Calculated properties

At the DFT-r2SCAN level, Gd6Zn23 (Fm-3m, cubic) shows a ρ_calc of 8.07 g cm⁻³, an energy relative to competing phases of 21 meV/atom, an E_coh per atom of 2.32 eV atom⁻¹ and a total DOS at the Fermi energy of 0.37 per eV per atom. According to r2SCAN+U, BaSrFe4O8 (P-31m, trigonal) has a ρ_calc of 4.59 g cm⁻³ and an energy relative to competing phases of -4 meV/atom. At the r2SCAN+U level, LuVO3 (Pnma, orthorhombic) shows a ρ_calc of 8.31 g cm⁻³ and an energy relative to competing phases of -21 meV/atom. According to DFT-r2SCAN, LiY27B53 (P-6m2) has a ρ_calc of 4.98 g cm⁻³, an energy relative to competing phases of 28 meV/atom, an E_coh per atom of 6.03 eV atom⁻¹ and a total DOS at the Fermi energy of 0.33 per eV per atom.